Calculated properties

formula	space group	system	functional	remark	result
Ir3Ni	I4/mmm	(100) surface, 9.4 Å film	DFT-PBEsol	-	N(E) within ~0.2 eV of E<sub>F</sub> 1.428 states/eV per atom
chalcopyrite magnesium silicon arsenide	-	Cl<sub>As</sub> defect, 12.5% Cl substitution	hybrid DFT (HSE06)	-	unit cell dimension a 5.854 Å; unit cell dimension c 11.23 Å; average distance from the dopant site to its 4 nearest neighbors 2.695 Å; ΔV<sub>atom</sub>/V<sub>atom</sub> 2.379 %
AlInAsSb	Pmmn, orthorhombic	Al<sub>Sb</sub><sup>×</sup> defect, 32 atoms per supercell	DFT-PBEsol	-	avg. 1NN radial relaxation around the defect (+ outward, − inward) -0.118 Å; largest displacement of a host atom 0.318 Å
CaRhGe2	C2/m	Ru substituting for Rh, 1 in 8	DFT-PBEsol	-	substitution energy 0.99 eV
Pd<sub>4</sub>W	I4/m, tetragonal	(001) surface plane, 3.8 Å thin film	HISS+SOC	-	N(E) within ~0.2 eV of E<sub>F</sub> 0.785 states/eV per atom
PtCaAs	P-6m2, hexagonal	-	DFT-PBEsol	-	atomic volume 20.9 Å^3/atom
Mg3Nb6O11	P-3m1	P substituting for O (next to 1 Mg and 3 Nb), 1 in 22	MS0	doubtful: it includes the strain energy of another functional's geometry	substitution energy 5.75 eV
AgNbZr<sub>2</sub>	-	film with its surfaces parallel to the (110) planes, thickness: approx. 7 Å	hybrid DFT (HSE06)	-	theoretical E<sub>gap</sub> 0.00 eV
ZnSn<sub>3</sub>O<sub>4</sub>	Amm2, orthorhombic	Ga<sub>Zn</sub> defect (site 1 of 2), sublattice concentration 1/4	DFT (LDA)	doubtful: it includes the strain energy of another functional's geometry	substitution energy 0.07 eV
Rh<sub>5</sub>Mg<sub>4</sub>Ge	P4/mmm, tetragonal	(110) surface plane, 4.3 Å thin film	BLYP	-	N(E) within ~0.2 eV of E<sub>F</sub> 1.311 states/eV per atom
Y<sub>2</sub>La<sub>4</sub>O<sub>9</sub>	P1, triclinic	N<sub>O</sub> defect (site 8 of 9), sublattice concentration 1/18	DFT (r2SCAN)	-	theoretical largest energy gap near the Fermi level 2.835 eV; theoretical gap between the highest occupied and lowest unoccupied levels 0.982 eV
Ru<sub>3</sub>Nb<sub>5</sub>	P4/mmm, tetragonal	(110) surface plane, 6.7 Å thin film	DFT (r2SCAN)	-	work function Φ 4.33 eV
NiPt<sub>3</sub>	P-6m2, hexagonal	V<sub>Pt</sub><sup>×</sup> defect (next to 3 Ni and 9 Pt), Pt-rich case, periodic cell with 36 atoms	r2SCAN+rVV10	doubtful: it includes the strain energy of another functional's geometry	formation enthalpy 1.01 eV
SnTi<sub>2</sub>ZrSe<sub>8</sub>	C2/m, monoclinic	-	r2SCAN-L	-	N(E) within ~0.4 eV of E<sub>F</sub> 0.241 states/eV per atom
Sn<sub>3</sub>AsTe<sub>2</sub>	C2/m, monoclinic	(001) surface plane, 6.6 Å thin film	HISS+SOC	-	work function Φ 4.87 eV
In<sub>9</sub>Mg<sub>2</sub>Sr	P4/mmm, tetragonal	-	r2SCAN+D3(BJ)-ATM+SOC	-	N(E) within ~0.4 eV of E<sub>F</sub> 0.416 states/eV per atom
Pd<sub>2</sub>Rh<sub>5</sub>Ru	I4/mmm, tetragonal	V<sub>Ru</sub><sup>×</sup> defect, 32-atom cell, μ<sub>i</sub> = μ<sub>i</sub>(pure element)	hybrid DFT (HSE06)	doubtful: it includes the strain energy of another functional's geometry	formation enthalpy 1.76 eV
W<sub>3</sub>V<sub>2</sub>Ti<sub>2</sub>	R-3m, rhombohedral	neutral vanadium on the W site (8-fold site), 28-atom cell, μ<sub>i</sub> = μ<sub>i</sub>(pure element)	DFT (r2SCAN)	-	formation enthalpy 0.24 eV
PbCaTeS	P4/mmm, tetragonal	-	DFT-PBEsol	-	arithmetic mean of the Voigt and Reuss shear moduli 26.95 GPa; E<sub>VRH</sub> 68.26 GPa; elastic stiffness coefficient c<sub>11</sub> 85.52 GPa; elastic stiffness coefficient c<sub>12</sub> 45.69 GPa; elastic stiffness coefficient c<sub>13</sub> 13.41 GPa; elastic stiffness coefficient c<sub>33</sub> 122.2 GPa
Al<sub>5</sub>Pd<sub>6</sub>	Immm, orthorhombic	-	HISS	-	N(E) within ~0.4 eV of E<sub>F</sub> 0.267 states/eV per atom
CuY<sub>3</sub>Mg<sub>3</sub>Ge<sub>2</sub>	P-62m, hexagonal	-	DFT-PBEsol	-	arithmetic mean of the Voigt and Reuss shear moduli 52.51 GPa; E<sub>VRH</sub> 126.9 GPa; elastic stiffness coefficient c<sub>11</sub> 132.0 GPa; elastic stiffness coefficient c<sub>12</sub> 28.86 GPa; elastic stiffness coefficient c<sub>13</sub> 54.74 GPa; elastic stiffness coefficient c<sub>33</sub> 113.2 GPa
L21 InPd<sub>2</sub>Ti	-	(110) surface plane, 11.2 Å thin film	hybrid DFT (HSE06)	-	work function Φ 4.25 eV
PtHf<sub>4</sub>Se<sub>6</sub>Te<sub>4</sub>	P3m1, trigonal	V<sub>Se</sub><sup>×</sup> defect (site 2 of 6), 45 atoms per supercell	r2SCAN+D3(BJ)	-	avg. 1NN radial relaxation around the defect (+ outward, − inward) 0.359 Å; largest displacement of a host atom 0.390 Å
Ga<sub>2</sub>PtZr<sub>2</sub>	P4/mbm, tetragonal	(100) surface plane, 13.0 Å thin film	HISS	-	theoretical E<sub>gap</sub> 0.00 eV
Mn<sub>2</sub>YGeSi	I4mm, tetragonal	(100) surface plane, 3.9 Å thin film	DFT (r2SCAN)	doubtful: it includes the strain energy of another functional's geometry	surface formation energy 1.73 J/m^2
Ga<sub>2</sub>MgSiAs<sub>4</sub>	I-42m, tetragonal	(100) surface plane, 8.7 Å thin film	HSE12	-	theoretical E<sub>gap</sub> 0.00 eV
NpNaCO<sub>5</sub>	Pmn2<sub>1</sub>, orthorhombic	O<sub>i</sub><sup>×</sup> defect, 32-atom cell, μ<sub>i</sub> = μ<sub>i</sub>(pure element)	MACE-MPA-0 (machine-learned potential)	-	formation enthalpy -0.50 eV
Ru<sub>4</sub>NbY<sub>3</sub>	P4/mmm, tetragonal	Ir<sub>Ru</sub> defect (8-fold site), sublattice concentration 1/16	HISS	-	N(E) within ~0.4 eV of E<sub>F</sub> 0.289 states/eV per atom
SnCuRhMg	F-43m, cubic	-	hybrid DFT (HSE06)	doubtful: it includes the strain energy of another functional's geometry	heat of formation -0.45 eV per atom
Pt<sub>14</sub>FeMo	P4/mmm, tetragonal	V<sub>Pt</sub><sup>×</sup> defect (site 4 of 5), 32 atoms per supercell	DFT (r2SCAN)	-	N(E) within ~0.4 eV of E<sub>F</sub> 0.950 states/eV per atom; spin polarization near the Fermi level 2.01 %; M<sub>tot</sub> per cell 9.44 μ_B; maximum local spin moment 3.590 μ_B
VW	Cmmm	-	SevenNet-0 (machine-learned potential)	-	atomic volume 14.9 Å^3/atom
AlB<sub>6</sub>P<sub>5</sub>As<sub>2</sub>	Cm, monoclinic	Al<sub>P</sub><sup>×</sup> defect (site 2 of 5), 42 atoms per supercell	hybrid DFT (HSE06)	-	N(E) within ~0.4 eV of E<sub>F</sub> 0.062 states/eV per atom